evGW0@r2SCAN gives ordered Ta1.5Nb0.5O5 [P1] (uniaxial [100] strain of -1.5%) a calculated electronic band gap of 4.61 eV.
DFT-PBEsol predicts that Ni5Cu2Sn [I4/mmm] has a bulk modulus of 195 GPa.
PBEsol+DMFT predicts that SrRu2O6 (strontium ruthenium oxide) [P6_3/mcm] has a largest paramagnetic-state d-shell local moment at long times of 0.891 μ_B, a largest instantaneous d-shell moment m_inst of 1.889 μ_B and a quasiparticle mass renormalization of 2.035.
DFT-PBEsol gives CuZn5 intermetallic [Cmmm] a R at 589 nm of 84.91 %, a refractive index n (λ = 589 nm) of 1.352, an imaginary part of the refractive index at 589 nm of 5.505, a refractive index n (λ = 193 nm) of 0.426 and an imaginary part of the refractive index at 193 nm of 1.943.
r2SCAN+D3(BJ) gives C2H6Se6 [P2_1/c] (-1.5% [010] uniaxial strain, lateral dimensions fixed) a harmonic mean of the directional hole effective masses of 1.758 m₀, an elastic strain energy of 0.172 meV per atom and a uniaxial normal stress (compression negative) of -0.196 GPa.
DFT-PBEsol gives Co2Fe2Ni3 [Cm] a mean density of states in a window of roughly ±0.2 eV centred on E_F of 1.032 states/eV per atom, a spin polarization around the Fermi energy of -66.70 % and a largest atomic spin magnetic moment of 2.613 μ_B.
In the lab, unstrained CdTe (F-43m) shows a band gap of 1.4 eV (298 K, direct). DFT-HSE06 gives cinnabar CdTe (shear strain of +4.5% between the [11-20] and [1-100] directions) a calculated lowest direct bandgap of 1.091 eV.
r2SCAN+D3(BJ) predicts that C16H4Cl4N4 [P-1] (pressure: 0.5 GPa) has an electron effective mass of 2.72 m₀.
DFT-r2SCAN gives KSc2NbO6 (potassium scandium niobium oxide) [C2/m] an average distance from the Sc site to the atoms in its nearest-neighbour shell of 2.273 angstrom.
HISS+SOC predicts that SrTl2Se2O8 [R-3m] has a calculated electronic band gap of 5.80 eV.
DFT-PBEsol predicts that CoSnF6 [I4/m] (spins alternating (001) planes) has a largest atomic spin magnetic moment of 2.588 μ_B.
LDA (VWN) predicts that SbNiF6 [R-3] has a mean density of states in a window of roughly ±0.2 eV centred on E_F of 0.326 states/eV per atom, a spin polarization around the Fermi energy of -74.27 % and a largest atomic spin magnetic moment of 1.389 μ_B.
DFT-HSE06 gives Ag3Pd2Sn intermetallic [C2] (pressure: 2.5 GPa) a calculated electronic band gap of 0.00 eV.
When unstrained YGe2 (ThSi2 type, I41/amd) is measured, a = 4.064, c = 13.669 Å (powder X-ray diffraction). DFT-r2SCAN predicts that YGe2 (yttrium germanide) [I4_1/amd] (biaxial ε_∥ = +1%, (001) plane) has a lattice parameter a of 4.008 angstrom, a unit-cell edge length c of 16.37 angstrom, a density of 5.913 g/cc, a mean nearest-neighbour (NN) spacing of 2.717 angstrom, a shortest Ge–X distance (X in the first shell) of 2.520 angstrom and a longest Ge–neighbour distance in the first coordination sphere of 2.566 angstrom.
MS2 gives VCu3 [Fm-3m] (remark: doubtful: it includes the strain energy of another functional's geometry) an E_f of 0.13 eV per atom.
HSE06@PBE gives LaYTa2O8 (lanthanum yttrium tantalum oxide) [C2] (+2% equibiaxial strain in (001), other strain components zero) a calculated lowest direct bandgap of 6.157 eV.